DFT results

Cm₄Zr₃TiO₁₄ (R3̄m) / r2SCAN meta-GGA / electron density of states mass 1.1 m_e / effective density of conduction states at 300 K 3e+19 per cm³ / distance to the next conduction band of its spin 0.24 eV / distance to the conduction bottom of the other spin 0.01 eV / hole mass 3.8 m_e / hole density of states mass 2.3 m_e
Y2V2Fe15 (R-3m) / r2SCAN meta-GGA / magnetisation 1.44 T / spin polarisation at Fermi level -32 %
intermetallic Ca₂NiAl₃ (R3̄m) / r2SCAN meta-GGA / interband ε2 (3 eV) 7.3 / interband ε2 (5 eV) 6.9
lanthanum gadolinium nitride La₅GdN₆ (P1) / r2SCAN meta-GGA / hole mass (along [011]) 0.32 m_e / hole mass (at 8° from [01−1]) 2.0 m_e / hole mass (at 8° from the normal to the bc plane) 2.2 m_e
rubidium scandium indium bromide Rb₂ScInBr₆ (R3̄) / r2SCAN+rVV10 / electron density of states mass 3.2 m_e / effective density of conduction states at 300 K 1.4e+20 per cm³ / distance to the next conduction band 0.09 eV / hole mass 1.1 m_e / hole density of states mass 2.3 m_e / effective density of valence states at 300 K 8.8e+19 per cm³
intermetallic Y₂Zn₅Sn (Cmcm) / r2SCAN meta-GGA / states at Fermi level with spin-orbit coupling 0.34 per eV per atom
intermetallic Ca₂InGa₆ (P3̄m1) / r2SCAN meta-GGA / wavelength (dip in reflectance) 460 nm / reflectance (dip in reflectance) 64 %
ordered W₀.₂₅Mo₀.₇₅B (Imm2) / r2SCAN meta-GGA / nearest neighbours (B–B) 1.87 Å / nearest neighbours (Mo–B) 2.31 Å / nearest neighbours (W–B) 2.31 Å
cesium hexabromouranate(V) (R3̄m) / r2SCAN+U / electron effective mass 5.00 m_e
KCoTiSe3 (P21/m) / r2SCAN meta-GGA / mean Bader charge (K) 0.82 e / mean Bader charge (Co) 0.48 e / mean Bader charge (Ti) 1.69 e / mean Bader charge (Se) -1.00 e
Hf2AlGe3 (Amm2) / r2SCAN meta-GGA / plasma frequency 3.81 eV / rms Fermi velocity 6.52 ×10⁵ m/s / resistivity times mean free path 23.4 ×10⁻¹⁶ Ω m² / lowest plasma frequency 2.96 eV / highest plasma frequency 4.93 eV / resistivity times mean free path along best axis 15.2 ×10⁻¹⁶ Ω m²
Ti6CoRh (I4/mmm) / r2SCAN meta-GGA / shear modulus 68.7 GPa / Young's modulus 177 GPa / Poisson ratio 0.29 / density 6.00 g/cm³ / hydrostatic bulk modulus 138 GPa / universal anisotropy index 0.40
AmAtF (P4/nmm) / r2SCAN+rVV10 / volume 27.4 Å³/atom
intermetallic Sc₂In (P6₃/mmc) / r2SCAN meta-GGA / unscreened plasma energy of free electrons 2.56 eV / least unscreened plasma energy over polarisations 2.23 eV / lowest plasmon 13.16 eV / plasmonic quality −ε1/ε2 at 633 nm 0.00 / sunlight absorbed by an opaque piece 49 % / daylight through a 10 nm film 33 %
intermetallic PdAu₄In₂ (Cmmm) / r2SCAN meta-GGA / absorption of a small sphere in water (400 to 700 nm) 19 μm²/μm³ / absorption of a small sphere in water (700 to 1350 nm) 3.7 μm²/μm³
Sc8C3NS3 (R-3m) / r2SCAN meta-GGA / plasma frequency 2.58 eV / rms Fermi velocity 4.22 ×10⁵ m/s / resistivity times mean free path 32.7 ×10⁻¹⁶ Ω m² / lowest plasma frequency 2.25 eV / highest plasma frequency 2.73 eV / resistivity times mean free path along best axis 29.9 ×10⁻¹⁶ Ω m²
Ni2AuZn3 (P4/mmm) / r2SCAN meta-GGA / colour CIELAB (L*) 78 / colour CIELAB (a*) 6 / colour CIELAB (b*) 13 / colour CIELAB (C*) 14
Sr3CdBr6Cl2 (C2/m) / r2SCAN+rVV10 / electron mass (along b) 0.41 m_e / electron mass (at 2° from a) 0.45 m_e / electron mass (at 2° from the normal to the ab plane) 0.82 m_e
SrAu10In2 (Fmmm) / r2SCAN meta-GGA / interband ε2 (3 eV) 6.7 / interband ε2 (5 eV) 4.6
intermetallic Y₅Sn₄ (P6₃/mcm) / r2SCAN meta-GGA / colour CIELAB (L*) 75 / colour CIELAB (a*) 2 / colour CIELAB (b*) 4 / colour CIELAB (C*) 4
C₄H₂Cl₂N₄O₃ (P2₁/c) / HSE06 hybrid DFT / computed least direct gap 4.33 eV / computed band gap with spin-orbit coupling 4.33 eV
calcium cerium plutonium phosphide Ca₃Ce₂PuP₆ (C2/m) / HSE06 hybrid DFT / computed band gap 0.80 eV
intermetallic ZrTa₂Al (P4mm) / r2SCAN meta-GGA / plasma frequency 4.15 eV / rms Fermi velocity 4.21 ×10⁵ m/s / resistivity times mean free path 12.5 ×10⁻¹⁶ Ω m² / lowest plasma frequency 3.45 eV / highest plasma frequency 4.46 eV / resistivity times mean free path along best axis 11.1 ×10⁻¹⁶ Ω m²
ordered Ba₀.₅Sr₀.₅Sb (P6̄2m) / r2SCAN+rVV10 / electron density of states mass 1.5 m_e / effective density of conduction states at 300 K 4.7e+19 per cm³ / distance to the next conduction band 0.00 eV / hole mass 0.61 m_e / hole density of states mass 0.95 m_e / effective density of valence states at 300 K 2.3e+19 per cm³
intermetallic V₃MoRh₂ (Cmmm) / r2SCAN meta-GGA / states at the Fermi level 1.14 per eV per atom
Pd5Ga2Al (Pbam) / r2SCAN meta-GGA / resistivity times mean free path along worst axis 21.7 ×10⁻¹⁶ Ω m²
potassium indium zirconium fluoride KInZrF₆ (P3̄1c) / r2SCAN with spin–orbit coupling / valence spin splitting 0.00 meV / valence spin splitting coefficient α 0.00 eV Å / conduction spin splitting 0.00 meV / conduction spin splitting coefficient α 0.00 eV Å
Ca₂TiSnSi₂O₁₀ (P1̄) / r2SCAN shifted to the HSE06 gap / onset of direct absorption at 1 per μm 5.23 eV / computed onset above band gap 0.19 eV / onset of direct absorption at 10 per μm 5.49 eV / direct absorption at 589 nm 0.00 per μm / efficiency of an ideal solar cell 0.5 μm thick by direct absorption 0.0 %
ordered PdIn₀.₂₅Ga₀.₇₅ (R3) / r2SCAN meta-GGA / quadrupole coupling size (Ga) 26.5 MHz / highest NQR line (Ga) 13.3 MHz
cesium silver platinum oxide Cs₂AgPtO₄ (Amm2) / r2SCAN meta-GGA / electron effective mass 15.00 m_e
Ag2ZnAl (Pmm2) / r2SCAN meta-GGA / electrons per atom (filled shells, Ag 4d) 9.8 / band centre from the Fermi level (filled shells, Ag 4d) -5.46 eV / electrons per atom (filled shells, Zn 3d) 10 / band centre from the Fermi level (filled shells, Zn 3d) -7.75 eV / electrons per atom (filled shells, Al 3p) 2.7 / band centre from the Fermi level (filled shells, Al 3p) -3.89 eV
lanthanum magnesium titanium oxide La₃MgTi₄O₁₂ (P1) / r2SCAN+U / electrons per atom (filled shells, La 5d) 1.2 / band centre from the valence band top (filled shells, La 5d) -5.43 eV / electrons per atom (filled shells, La 4f) 0.2 / band centre from the valence band top (filled shells, La 4f) -4.34 eV / electrons per atom (filled shells, Ti 3d) 2.1 / band centre from the valence band top (filled shells, Ti 3d) -4.19 eV